Calculated properties

alpha-titanium tribromide
functional: optB88-vdW
remark: doubtful: it includes the strain energy of another functional's geometry
energy of formation: -1.62 eV/atom
experiment: formation enthalpy -131.5 kcal/mol, or -1.426 eV/atom (BiI3 type, 298 K)